Zn2TiMg(110) surface in Fm-3m, d_slab = 6.7 Å
functional: DFT-PBEsol
WF: 4.45 eV